First-principles data

| compound | symmetry | case | theory | remark | result |
|---|---|---|---|---|---|
| the reaction Ta(N(CH3)2)5(NH2)* → Ta(N(CH3)2)5* + NH2* on N-terminated ε-TaN(10-11) | - | - | optB88-vdW//rev-vdW-DF2 | the same calculation in rev-vdW-DF2 missed its lab check | activation barrier from the adsorbed reactant 0.75 eV |
| diamond cubic Si | No. 227 | Pb_Si | HSE06 | - | only stable charge 0.00 e |
| amorphous In-Zn oxide (In:Zn = 1:1) | - | O atom (bonded to 1 In and 3 Zn; 2.84 Å from the defect) at an O vacancy holding one H (charge -1; as H on metal; the missing O was bonded to 1 In and 3 Zn; nearest metals Zn at 1.8 Å, Zn at 2.1 Å, In at 2.2 Å, Zn at 2.4 Å and Zn at 3.3 Å) | LAK on r²SCAN geometries | such values missed their lab check; a learned potential made the glass; it may ionize in a larger cell; metals trap two of the electrons, and in HSE06 such forms are almost never as stable as charge +1; the sign means little, as η is near 1 | quadrupole coupling C_Q of ¹⁷O -1.56 MHz |
| c-BN | - | Bᵢ, charge +3, atom: N with 5 B at 1.52 to 1.72 Å, 1.5 Å from the defect | PBEsol ΔSCF on r²SCAN geometries | such values missed their lab check | core-level N 1s binding-energy shift (relative to the perfect crystal) 3.20 eV |
| α-cristobalite SiO2(101) with 4.9 single silanols per nm² | - | C atom (in C7H15N2, which has no bond to the surface; bonded to N and 2 C; one of 2 alike) of reacted N,N'-dimethyl-2,4-pentanediimine (enamine) (turned into C7H15N2 (with H from the slab, with no bond to the surface)), coverage 0.61 per nm² | PBEsol ΔSCF on r²SCAN+rVV10 geometries | its lab check passed, but had no case like this; other products may be lower | core-level C 1s binding energy (from the vacuum level of the adsorbate-free surface, calibrated to one measured line) 292.22 eV |
| Fe–Bi pair (neutral atoms, isolated) | - | lowest-energy electronic state found | scalar-relativistic r²SCAN | - | highest occupied orbital energy (0.8 Å apart) -5.35 eV; highest occupied orbital energy (0.9 Å apart) -4.88 eV; highest occupied orbital energy (1 Å apart) -5.28 eV; highest occupied orbital energy (1.1 Å apart) -5.56 eV; highest occupied orbital energy (1.2 Å apart) -5.09 eV; highest occupied orbital energy (1.3 Å apart) -4.12 eV |
| the aqueous cleavage of the Si-N bond of Si(OH)3-NHSiF3 (a cluster model of silicon nitride) by HF | - | 3 further explicit waters, etchant at 1 mol/L, associative path | PBE0-D3(BJ)/SMD//B3LYP-D4 | this method missed its lab check; in ωB97M-V/SMD it lies below a neighboring minimum, so is no barrier from that side | Gibbs energy of the third transition state relative to the separated reactants (Si-N breaks, 25 °C) 15.1 kJ/mol |
| bare Co(0001) | - | C atom (in CH3Al; bonded to 3 H and Al) of reacted AlMe3 (split into CH3Al (on Co) and 2 × CH3 (on Co)), coverage 1.19 per nm² | r²SCAN ΔSCF on r²SCAN+rVV10 geometries | its lab check passed, but had no case like this; other products may be lower; the hole is probably overscreened in this small cell | core-level C 1s binding energy (from the Fermi level, calibrated to one measured line) 283.81 eV |
| the gas-phase reaction WCl4(OiPr)2 → WCl3(OiPr)2 + Cl | - | - | r²SCAN-D4//PBE0-D3(BJ) | the functionals disagree widely | bond dissociation enthalpy at 298 K 287.4 kJ/mol |
| low-density non-crystalline InGaZnO₄ (mass density 4.75 g/cm³) | - | 24 Zn atoms, melt-quench model no. 6, without defects | HSE06 on r²SCAN geometries | such values missed their lab check; a learned potential made the glass | mean size of the quadrupole coupling C_Q of ⁶⁷Zn (over all) 28.4 MHz; mean size of the quadrupole coupling C_Q of ⁶⁷Zn (over the 4 bonded to 3 O) 50.8 MHz; mean size of the quadrupole coupling C_Q of ⁶⁷Zn (over the 18 bonded to 4 O) 24.3 MHz |
| reaction Ni(CH3CH(CH2)CH3)Cl* → NiCl* + CH3CH(CH2)CH3* on Al/Ni-terminated NiAl(110) | - | - | rev-vdW-DF2 | this method missed its lab check | activation barrier from the adsorbed reactant 0.68 eV |
| wurtzite GaN | - | W_Ga, charge state +3, free-carrier scattering neglected, defect concentration 1 × 10²⁰ cm⁻³ | r²SCAN + T-matrix and Boltzmann transport | this method missed its lab check on dopants that give free carriers | mean phonon-defect scattering rate from the mass change alone (1 THz) 0.14 ns⁻¹; mean phonon-defect scattering rate from the mass change alone (1.5 THz) 0.86 ns⁻¹; mean phonon-defect scattering rate from the mass change alone (2 THz) 3.9 ns⁻¹; mean phonon-defect scattering rate from the mass change alone (3 THz) 73 ns⁻¹; mean phonon-defect scattering rate from the mass change alone (4 THz) 81 ns⁻¹; mean phonon-defect scattering rate from the mass change alone (6 THz) 32 ns⁻¹ |
| anatase TiO2 with 1 Nd for Ti and 1 Ta for Ti in 8 formula units | - | lowest arrangement found, stress-free, space group P1 | GGA-PBEsol | not checked against measurements | lowest zone-center optical phonon (24-atom cell, no LO-TO splitting) 43 cm-1; highest zone-center optical phonon (24-atom cell, no LO-TO splitting) 914 cm-1 |
| gaseous SnMe(NMe2) | - | name: (dimethylamido)(methyl)tin | r²SCAN-D4//ωB97X-D3(BJ) | not checked against measurements | vertical ionization energy 7.78 eV; adiabatic ionization energy 7.32 eV; vertical electron affinity 0.32 eV; adiabatic electron affinity 0.54 eV; anion vertical detachment energy 0.77 eV |
| clean alpha-Al₂O₃ (0001) | - | band of the torsion of CH3 bonded to Si (2 modes per cell) at the reacting site after the step SiMe3(NMe2) → SiMe3* + NMe2*, 1.4 nm² surface cell | r²SCAN+rVV10 | not checked against measurements; the product may have lower forms | infrared intensity (per cell, field normal to the surface) 0.3 km/mol |
| Ti-alloyed polar Pca2₁ Hf₀.₅Zr₀.₅O₂ with Ti on 9.38% of cation sites | - | mechanically free, single SQS configuration Zr₁₅Hf₁₄Ti₃O₆₄, uniform polarization flip, spacer layers turn polar and polar layers turn into spacers | GGA-PBEsol | the same calculation in r2SCAN+rVV10 missed its lab check; another path to the same state is lower; real films switch at far lower fields | intrinsic coercive field from the path's steepest slope (forward) 12.1 MV/cm; intrinsic coercive field from the path's steepest slope (backward) 12.1 MV/cm |